Calculated properties

| crystal | case | method | remark | In 1s BE shift (initial state only) vs. mean In BE of the defect-free film [eV] | initial-state In 1s core-level shift (CLS) from the same atom's binding energy in the pristine structure [eV] |
|---|---|---|---|---|---|
| In2O3 in the amorphous phase | In atom (bonded to 6 O; 3.96 Å from the defect) at interstitial H (charge +1; as a hydroxyl; nearest metals In at 2.6 Å, In at 2.7 Å, In at 2.8 Å, In at 2.9 Å and In at 2.9 Å) | DFT-r2SCAN | not checked against measurements; a learned potential made the glass; without the cell's charged background, about 0.2 eV higher per unit of positive charge; with the core hole its sign may differ | 0.23 | 0.05 |
| amorphous In-Ga-Zn-O (In:Ga:Zn = 1:1:2) | In atom (bonded to 6 O; 3.54 Å from the defect) at interstitial H (charge -1; as H on metal; nearest metals Zn at 1.6 Å, Ga at 1.7 Å, Ga at 3.5 Å, In at 3.5 Å and In at 3.6 Å) | DFT-r2SCAN | not checked against measurements; a learned potential made the glass; usually not the lowest form at this charge; without the cell's charged background, about 0.2 eV higher per unit of positive charge; with the core hole its sign may differ | -0.09 | -0.56 |
| amorphous In-Ga-O with In:Ga = 2:1 | In atom (bonded to 6 O; 3.87 Å from the defect) at an O vacancy holding two H (charge +2; as one H on metal and a hydroxyl; the missing O was bonded to 1 In and 2 Ga; nearest metals Ga at 2.0 Å, Ga at 2.1 Å, In at 2.4 Å, In at 3.0 Å and Ga at 3.7 Å) | DFT-r2SCAN | not checked against measurements; a learned potential made the glass; without the cell's charged background, about 0.2 eV higher per unit of positive charge; with the core hole its sign may differ | 0.00 | 0.11 |
| amorphous In-Ga-O with In:Ga = 3:1 | In atom (bonded to 5 O; 3.58 Å from the defect) at interstitial H (charge +1; as a hydroxyl; nearest metals Ga at 2.5 Å, In at 2.5 Å, Ga at 2.7 Å, In at 2.7 Å and Ga at 3.0 Å) | DFT-r2SCAN | not checked against measurements; a learned potential made the glass; includes a lasting rearrangement of the glass; without the cell's charged background, about 0.2 eV higher per unit of positive charge; with the core hole its sign may differ | 0.16 | 0.20 |
| amorphous In-Ga-Zn-O (In:Ga:Zn = 10:1:1) | In atom (bonded to 5 O; 3.73 Å from the defect) at interstitial H (charge +1; as a hydroxyl; nearest metals In at 2.5 Å, In at 2.6 Å, In at 2.6 Å, In at 2.7 Å and In at 3.2 Å) | DFT-r2SCAN | not checked against measurements; a learned potential made the glass; without the cell's charged background, about 0.2 eV higher per unit of positive charge; with the core hole its sign may differ | 0.66 | 0.00 |
| amorphous In-Ga-Zn-O (In:Ga:Zn = 3:2:1) | In atom (with a share of the trapped electrons; neighbours O at 2.07, 2.17, 2.20 and 2.27 Å; nearest metal In at 2.79 Å; 2.82 Å from the defect) at interstitial H (charge -1; as a hydroxyl; nearest metals Ga at 2.4 Å, In at 2.8 Å, In at 3.0 Å, In at 3.2 Å and Ga at 3.2 Å) | DFT-r2SCAN | not checked against measurements; a learned potential made the glass; it may ionize in a larger cell; metals trap two of the electrons, and in HSE06 such forms are almost never as stable as charge +1; includes a lasting rearrangement of the glass; without the cell's charged background, about 0.2 eV higher per unit of positive charge; with the core hole its sign may differ | 0.12 | -0.28 |
| amorphous In-Ga-Zn-O (In:Ga:Zn = 5:1:3) | In atom (bonded to 6 O; 3.55 Å from the defect) at an O vacancy holding one H (charge -1; as H on metal; the missing O was bonded to 2 In, 1 Ga and 1 Zn; nearest metals Ga at 1.8 Å, In at 2.1 Å, In at 2.2 Å, Zn at 2.2 Å and In at 3.5 Å) | DFT-r2SCAN | not checked against measurements; a learned potential made the glass; it may ionize in a larger cell; metals trap two of the electrons, and in HSE06 such forms are almost never as stable as charge +1; without the cell's charged background, about 0.2 eV higher per unit of positive charge; with the core hole its sign may differ | -0.07 | 0.07 |
| amorphous In-Ga-Zn-O (In:Ga:Zn = 3:1:1) | In atom (bonded to 5 O; to 6 O without the defect; 2.58 Å from the defect) at an O vacancy holding one H (charge -1; as H on metal; the missing O was bonded to 4 In; nearest metals In at 2.2 Å, In at 2.3 Å, In at 2.5 Å, In at 2.6 Å and Ga at 3.5 Å) | DFT-r2SCAN | not checked against measurements; a learned potential made the glass; it may ionize in a larger cell; metals trap two of the electrons, and in HSE06 such forms are almost never as stable as charge +1; without the cell's charged background, about 0.2 eV higher per unit of positive charge; with the core hole its sign may differ | 0.27 | 0.33 |
| amorphous In-Ga-O with In:Ga = 1:2 | In atom (bonded to 6 O; 2.55 Å from the defect) at interstitial H (charge +1; as a hydroxyl; nearest metals Ga at 2.4 Å, Ga at 2.5 Å, In at 2.5 Å, Ga at 2.6 Å and In at 2.8 Å) | DFT-r2SCAN | not checked against measurements; a learned potential made the glass; without the cell's charged background, about 0.2 eV higher per unit of positive charge; with the core hole its sign may differ | 0.06 | 0.39 |
| amorphous In-Ga-Zn-O (In:Ga:Zn = 2:1:2) | In atom (bonded to 6 O; to 5 O without the defect; 2.57 Å from the defect) at an O vacancy holding two H (charge +2; as one H on metal and a hydroxyl; the missing O was bonded to 1 In, 1 Ga and 1 Zn; nearest metals Ga at 1.7 Å, In at 2.3 Å, Zn at 2.4 Å, In at 3.3 Å and Zn at 3.4 Å) | DFT-r2SCAN | not checked against measurements; a learned potential made the glass; without the cell's charged background, about 0.2 eV higher per unit of positive charge; with the core hole its sign may differ | -0.28 | 0.13 |
| amorphous In-Zn-O with In:Zn = 2:1 | In atom (bonded to 5 O and 1 H; to 6 O without the defect; 2.27 Å from the defect) at an O vacancy holding one H (charge +1; as H on metal; the missing O was bonded to 4 In; nearest metals In at 1.9 Å, In at 2.4 Å, In at 2.4 Å, In at 2.8 Å and Zn at 3.5 Å) | DFT-r2SCAN | not checked against measurements; a learned potential made the glass; without the cell's charged background, about 0.2 eV higher per unit of positive charge; with the core hole its sign may differ | 0.08 | 0.27 |
| amorphous In-Zn-O with In:Zn = 5:1 | In atom (bonded to 6 O; to 5 O without the defect; 2.70 Å from the defect) at interstitial H (charge -1; as a hydroxyl; nearest metals In at 2.4 Å, In at 2.7 Å, In at 2.8 Å, In at 2.8 Å and Zn at 3.2 Å) | DFT-r2SCAN | not checked against measurements; a learned potential made the glass; it may ionize in a larger cell; metals trap two of the electrons, and in HSE06 such forms are almost never as stable as charge +1; includes a lasting rearrangement of the glass; without the cell's charged background, about 0.2 eV higher per unit of positive charge; with the core hole its sign may differ | 0.34 | 0.06 |
| amorphous In-Ga-Zn-O (In:Ga:Zn = 2:3:1) | In atom (neighbours O at 2.04, 2.12, 2.12, 2.19 and 2.19 Å; nearest metal Ga at 3.17 Å; 1.83 Å from the defect) at an O vacancy (charge +2; the missing O was bonded to 2 In and 2 Zn; nearest metals In at 1.8 Å, Zn at 2.0 Å, Zn at 2.3 Å, In at 3.0 Å and Ga at 3.3 Å) | DFT-r2SCAN | not checked against measurements; a learned potential made the glass; without the cell's charged background, about 0.2 eV higher per unit of positive charge; with the core hole its sign may differ | -0.28 | -0.58 |
| amorphous In-Ga-O with In:Ga = 1:1 | In atom (bonded to 5 O; 3.38 Å from the defect) at an O vacancy with one H 2.1 Å away (charge -1; as H on metal; the missing O was bonded to 2 In and 1 Ga; the metals nearest to the vacant site are Ga at 1.6 Å, In at 2.0 Å, In at 2.2 Å, In at 3.7 Å and Ga at 3.7 Å) | DFT-r2SCAN | not checked against measurements; a learned potential made the glass; it may ionize in a larger cell; metals trap two of the electrons, and in HSE06 such forms are almost never as stable as charge +1; without the cell's charged background, about 0.2 eV higher per unit of positive charge; with the core hole its sign may differ | -0.09 | 0.02 |
| amorphous In-Ga-Zn-O (In:Ga:Zn = 2:1:1) | In atom (bonded to 6 O; 3.65 Å from the defect) at an O vacancy (charge +2; the missing O was bonded to 2 In and 1 Ga; nearest metals In at 2.0 Å, In at 2.3 Å, Ga at 2.5 Å, In at 3.1 Å and In at 3.4 Å) | DFT-r2SCAN | not checked against measurements; a learned potential made the glass; includes a lasting rearrangement of the glass; without the cell's charged background, about 0.2 eV higher per unit of positive charge; with the core hole its sign may differ | 0.53 | 0.26 |
| amorphous In-Zn-O with In:Zn = 1:3 | In atom (bonded to 6 O; to 4 O without the defect; 2.60 Å from the defect) at interstitial H (charge +1; as a hydroxyl; nearest metals Zn at 2.4 Å, Zn at 2.5 Å, In at 2.6 Å, In at 2.9 Å and Zn at 2.9 Å) | DFT-r2SCAN | not checked against measurements; a learned potential made the glass; includes a lasting rearrangement of the glass; without the cell's charged background, about 0.2 eV higher per unit of positive charge; with the core hole its sign may differ | -0.46 | -0.49 |